tetragonal KCuMnS2(1 0 0) surface [I-4m2], 5.8 Å thick
functional: PBEsol
surface energy: 0.7 J/m2

rhombohedral InGaAl2O6 [R3], neutral point defect In_Al (site 2 of 2), 40-atom cell, chemical potentials of the pure elements
functional: SevenNet-l3i5 (machine-learned potential)
ΔEf: 4.4 eV

monoclinic HfZrO4 [P21/m]
functional: PBEsol
theoretical energy gap: 4.2 eV

Au3CuSn4 [C2/m]
functional: SevenNet-l3i5 (machine-learned potential)
average volume per atom: 23 Å³ per atom

monoclinic BiSbTe3 [Cm]
functional: PBE+D3(BJ)
average volume per atom: 33 Å³ per atom

rhombohedral Ba2LaSbO6 [R-3], point defect Mg_La, 1/4 substitution
functional: HSEsol
theoretical largest gap near EF: 4.752 eV
theoretical energy gap between occupied and unoccupied states: 0.316 eV
maximum spin magnetic moment on a single atom: 0.072 μB

rhombohedral MgAl7(11-20) surface [R-3m], 5.8 Å thick
functional: PBEsol
electron work function: 4.1 eV

cubic Na3SbSe4 [I-43m]
functional: HSE06
remark: doubtful
theoretical largest gap near EF: 1.849 eV

orthorhombic Cd4ZnS2Se3(1 0 0) surface [Imm2], 8.3 Å thick
functional: PBEsol
E_vac − E_VBM: 5.8 eV

tetragonal Mg3H2Cl4(1 0 0) surface [I4/mmm], 3.6 Å thick
functional: revPBE+D3(BJ)
theoretical smallest direct gap: 4.473 eV

CdZnSSe [Pmm2], Ag substituting for Cd, 1 in 8
functional: LDA
remark: doubtful
total spin magnetic moment of the cell: 0.474 μB
maximum spin magnetic moment on a single atom: 0.071 μB

Sb4SeTe5 [C2/m], (010) surface, 6.3 Å film
functional: PBEsol
electron work function: 4.8 eV